[r²SCAN+D3(BJ)+SOC] WNb2ZrC4 [C2/m]: density of electronic states g(E) within roughly 0.2 eV on either side of the Fermi level = 0.375 states/eV per atom
[GGA-PBEsol] ZnAu5Ba [I-4m2]: density of electronic states g(E) within roughly 0.2 eV on either side of the Fermi level = 0.404 states/eV per atom
[HSE] Ga2Cu2Sr [P4/nmm]: density of electronic states g(E) within roughly 0.2 eV on either side of the Fermi level = 0.388 states/eV per atom
[r²SCAN] Cr5V3 [P4/mmm]: density of electronic states g(E) within roughly 0.2 eV on either side of the Fermi level = 0.600 states/eV per atom
[LDA] TaCo3Si5 [Imm2]: density of electronic states g(E) within roughly 0.2 eV on either side of the Fermi level = 0.407 states/eV per atom
[HSE] Ni3RuV2 [P4/mmm]: density of electronic states g(E) within roughly 0.2 eV on either side of the Fermi level = 0.728 states/eV per atom
[LDA] TaPtS2Se2 [C2/m], fixed HfTaS2Se2 cell: density of electronic states g(E) within roughly 0.2 eV on either side of the Fermi level = 0.564 states/eV per atom
[MVS] CdMn3O4 [Pmmm], fixed Mg3CdO4 cell: density of electronic states g(E) within roughly 0.2 eV on either side of the Fermi level = 0.102 states/eV per atom, spin polarisation of the electronic states near the Fermi level = 100 %, highest spin moment of any atom = 4.541 μB
[WC] Ni3Te4 [R-3m], at 15 gigapascals: density of electronic states g(E) within roughly 0.2 eV on either side of the Fermi level = 0.644 states/eV per atom
[LDA (VWN)] MgCdNi4Ga2 [Cmmm], on the lattice of MgCdPt4Ga2: density of electronic states g(E) within roughly 0.2 eV on either side of the Fermi level = 0.586 states/eV per atom
[HSE06+D3(BJ)] V2ReS4Se2 [P3m1]: density of electronic states g(E) within roughly 0.2 eV on either side of the Fermi level = 0.124 states/eV per atom, spin polarisation of the electronic states near the Fermi level = 96.55 %, highest spin moment of any atom = 1.252 μB
[GGA-PBEsol] Pt2AgCu2In [P3m1]: density of electronic states g(E) within roughly 0.2 eV on either side of the Fermi level = 0.351 states/eV per atom